First-principles data

Formula; Space group; Case; Functional; Remark; Shortest Si–Si bond in the dislocation core [Å]; Maximum Si–Si bond length at the dislocation core [Å]
Si; Fd-3m, no. 227; negative Frank partial dislocation, Burgers vector 1/3⟨111⟩, line along ⟨110⟩, fault plane (111), core structure: 5/7 ring, with every atom fourfold, dipole array with cores 16 Å apart; DFT-r2SCAN; not checked against measurements; 2.26; 2.56